HSE06 run on tetragonal perovskite BaTiO₃ finished: calculated E_gap = 3.2 eV; vs experiment: band gap = 3.2 eV (tetragonal)
PBEsol run on NbMo₃N₄ (P-6m2, no. 187) finished: volume = 10 A^3/atom